First-principles data

A (11-20)-oriented film of Ti-Ag-In compound TiAgIn (slab thickness of about 9 Å) was studied in PBEsol, where its work function equals 4.52 eV.

Zr6N5O (space group C2/m) was studied in MACE-MPA-0 (machine-learned potential), where its elastic Debye temperature equals 565.3 K.

Within MS-B86bl, a neutral Sn vacancy in Ag-Au-Sn compound AgAuSn (space group F-43m) (24-atom supercell, referenced to the pure elements) (remark: doubtful) is found to have a formation energy of 2.15 eV.

Within r²SCAN+rVV10, substitutional P on the Ge site in alpha-cristobalite GeO2 (space group P41212) (1/8 substitution) is found to have a substitution energy of 0.20 eV.

Within r²SCAN, Al2Ga4N2P3As (space group P1) is found to have a mean distance from Al to its nearest neighbour of 2.110 Å.

the Mn-Cu-Ga compound MnCuGa (space group P-6m2) was studied in BEEF-vdW, where its calculated band gap equals 0.00 eV.

Substitutional Hg on the In site (site 2 of 2) in CaIn2TiO6 (calcium indium titanium oxide) (space group R3) (1/14 substitution) was studied in r²SCAN, where its lattice constant a equals 5.453 Å, its lattice constant c equals 14.59 Å, its mean distance from the doped site to its 6 nearest neighbours equals 2.318 Å and its change in volume per atom equals 0.588 %.

Within PET-MAD-S 1.6 (machine-learned potential), Zr2NbTi3Ge2Si (space group Amm2) is found to have a shear modulus (Hill average) of 72.56 GPa, a Young's modulus (Hill average) of 182.5 GPa, a highest zone-centre vibration of the computed cell of 432.3 cm⁻¹, an energy of mixing from Zr3Ti3Ge2Si and Nb3Ti3Ge2Si in the P-62m structure of 5.407 meV/atom, a Poisson's ratio (Hill average) of 0.258 and a longitudinal speed of sound in a polycrystal of 5.954 km/s.

Within optB88-vdW, a neutral La vacancy in La2Ir3Ga (space group R-3m) (24-atom cell) is found to have a density of states within about 0.4 eV of the Fermi level of 0.571 states/eV per atom.

Within r²SCAN+D4, substitutional P on the Te site (site 5 of 5) in La2Te5 (lanthanum telluride) (space group P21/m) (1/20 substitution) (remark: doubtful: it includes the strain energy of another functional's geometry) is found to have a substitution energy of 1.05 eV.

The (100) surface of ScHfTi2Sb2 (space group I4mm) (3.9 Å film) was studied in HSE06, where its work function equals 3.65 eV.

Within HSE06, the (100) surface of CoPd3Ni4 (space group I4/mmm) (7.4 Å film) (remark: doubtful: the cells may be in different spin or electronic states, so their differences needn't come from the stated change) is found to have a density of states within about 0.2 eV of the Fermi level of 0.260 states/eV per atom, a spin polarisation near the Fermi level of -19.72 % and a largest spin moment on one atom of 2.389 μB.